formula; space group; method; remark; E_form [eV atom⁻¹]
hexagonal tin ditelluride; #186; DFT-HSE06; doubtful: it includes the strain energy of another functional's geometry; -0.09